diamond cubic Si [Fd-3m], Se on Si's site next to interstitial Cl, net spin 0 μB at charge +1 and 1 μB at charge 0; DD-r²SCAN (remark: it has rearranged away from the named sites; such values missed their lab check); full width at half maximum of the emission band at 0 K for electron capture at charge +1 0.05 eV; free-to-bound emission linewidth at 0 K (hole capture in charge state 0) 0.06 eV
alpha-Al2O3 [R-3c], Mn on Al's site, net spin 3 μB at charge +1 and 4 μB at charge 0; DFT-r2SCAN (remark: a lower electronic state was found; such values missed their lab check); full width at half maximum of the emission band at 0 K for electron capture at charge +1 0.81 eV; free-to-bound emission linewidth at 0 K (hole capture in charge state 0) 0.71 eV
monoclinic HfO2 [P21/c], C on O's site next to Sn on Hf's site, on the O site with 3 Hf neighbours at a mean 2.08 Å, net spin 1 μB at charge +3 and 0 μB at charge +2; DFT-HSE06 (remark: it has rearranged away from the named sites; one charge is never the lowest (negative U); the host also self-traps holes; such values missed their lab check); free-to-bound emission linewidth at 0 K (hole capture in charge state +2) 0.53 eV
HfZrO4 (HZO) [No. 7], N at an interstitial site, μ_tot(q = +2) = 1 μB, μ_tot(q = +1) = 0 μB, q = +1 in a metastable atomic configuration; HISS (remark: such values missed their lab check); full width at half maximum of the emission band at 0 K for electron capture at charge +2 0.68 eV
m-zirconium oxide, vanadium on the Zr site, total spin moment of 2 μB in the -1 charge state and 3 μB in the -2 charge state; DD-r²SCAN (remark: the host also self-traps holes; such values missed their lab check); free-to-bound emission linewidth at 0 K (hole capture in charge state -2) 0.54 eV
C (carbon) [No. 227], Ag on a lattice site, total spin moment of 3 μB in the 0 charge state and 2 μB in the -1 charge state; DFT-r2SCAN (remark: the spin is unsure; such values missed their lab check); free-to-bound emission linewidth at 0 K (hole capture in charge state -1) 0.17 eV
beta-Ga2O3 [C2/m], S on O's site, on the O site with 3 Ga neighbours at a mean 1.91 Å, net spin 1 μB at charge +3 and 0 μB at charge +2; HISS (remark: one charge is never the lowest (negative U); such values missed their lab check); full width at half maximum of the emission band at 0 K for electron capture at charge +3 0.55 eV
tetragonal rutile stannic oxide, Bi on the Sn site, total spin moment of 1 μB in the 0 charge state and 0 μB in the -1 charge state; HISS (remark: such values missed their lab check); free-to-bound emission linewidth at 0 K (hole capture in charge state -1) 0.55 eV
bixbyite indium sesquioxide [No. 206], Se on the O site, total spin moment of 1 μB in the +1 charge state and 0 μB in the 0 charge state; DD-r²SCAN (remark: one charge is never the lowest (negative U); the host also self-traps holes; such values missed their lab check); free-to-bound emission linewidth at 0 K (hole capture in charge state 0) 0.36 eV
zincblende gallium(III) arsenide [No. 216], Mo on the Ga site, total spin moment of 1 μB in the 0 charge state and 0 μB in the -1 charge state; HISS (remark: the spin is unsure; such values missed their lab check); full width at half maximum of the emission band at 0 K for electron capture at charge 0 0.10 eV; free-to-bound emission linewidth at 0 K (hole capture in charge state -1) 0.10 eV
4H-silicon carbide, Mg on the Si site paired with a C self-interstitial, at the k site of the Si sublattice, magnetization 0 μB (charge state +2) and 1 μB (charge state +1), metastable geometry in charge state +1; DFT-HSE06 (remark: the same atoms are lower as another defect; such values missed their lab check); full width at half maximum of the emission band at 0 K for electron capture at charge +2 0.38 eV